compound; space group; system; functional; remark; result; expt.
CdMn2SSe2; Imm2; -; MACE-MPA-0 (machine-learned potential); not the ground state; mean atomic volume 26.4 Å3/atom; -
GaAs3Sb4Se4Te8; No. 6; keeping the In3GaSb4Se4Te8 lattice; rev-vdW-DF2; -; "mean nearest-neighbour distance 2.875 Å; average As-site bond length (6 nearest neighbors) 2.929 Å"; -
Al4Ni3Ag; P-4m2; +1.6% uniaxial strain along [001]; CHGNet 0.3.0 (machine-learned potential); -; mean atomic volume 13.4 Å3/atom; -
Co2NbGe2; No. 139; -; PBEsol; -; "density of electronic states g(E) within roughly 0.2 eV on either side of the Fermi level 0.620 states/eV per atom; modulus of rigidity (Hill average) 79.24 GPa; polycrystalline Young's modulus (Hill) 209.7 GPa; second-order elastic constant C11 283.2 GPa; second-order elastic constant C12 153.8 GPa; second-order elastic constant C13 145.6 GPa"; -
K3Au2Br5; I4/mmm; -; rSCAN; -; calculated electronic band gap 0.31 eV; -
Bi5GeS5; No. 12; -; r²SCAN; -; density of electronic states g(E) within roughly 0.4 eV on either side of the Fermi level 0.370 states/eV per atom; -
fcc copper; -; -; MACE-MPA-0 (machine-learned potential); -; "modulus of rigidity (Hill average) 45.76 GPa; polycrystalline Young's modulus (Hill) 122.9 GPa; second-order elastic constant C11 157.6 GPa; second-order elastic constant C12 117.4 GPa; second-order elastic constant C44 78.57 GPa; Poisson's ratio (Voigt–Reuss–Hill average) 0.343"; shear modulus = 44 GPa (fcc), Young's modulus = 117 GPa (hard temper), C11 = 168.4 GPa (cubic, single crystal, 298 K), C12 = 121.4 GPa (A1, single crystal, 298 K, adiabatic), C44 = 75 GPa (single crystal, 300 K), Poisson's ratio = 0.35 (fcc, 293 K)
Hf2IrRhPd2Ga2; P-4m2; -; r²SCAN; -; density of electronic states g(E) within roughly 0.2 eV on either side of the Fermi level 0.553 states/eV per atom; -
Ta2WCo5; Pmmm; at 4 GPa; PBEsol; -; mean atomic volume 12.2 Å3/atom; -
Co3CuNi4; No. 123; -; OFR2; -; magnetization M 0.95 Bohr magnetons per atom; -
Al5GaP5As; No. 25; +4.5% shear deformation between [001] and [010]; GLLB-SC; -; reciprocal of the direction-averaged inverse hole effective mass 0.370 m_0; -
Pu3Al; No. 99; -; PBEsol+U; -; magnetization M 0.00 Bohr magnetons per atom; -
RbTlCu4Cl4I2; No. 6; -; r²SCAN; -; E_f -0.89 eV per atom; -
arsenic sulfoiodide; No. 2; -; rVV10; -; min. optical phonon freq. at Γ (imag. as negative) 53.71 cm-1; -
Pb4Sn3Se2Te5; No. 160; ε_biax = -2.25% in the (0001) plane; r²SCAN; -; "length of lattice vector a 4.396 Å; c-axis lattice parameter 79.47 Å; ρ_calc 7.420 g/cm3; mean nearest-neighbour distance 3.080 Å; shortest Sn nearest-neighbour distance 2.944 Å; longest Sn bond length in the first coordination shell 3.258 Å"; -
Ti3SbO2; No. 164; at p = 6 GPa; optB88-vdW; -; density of electronic states g(E) within roughly 0.2 eV on either side of the Fermi level 0.822 states/eV per atom; -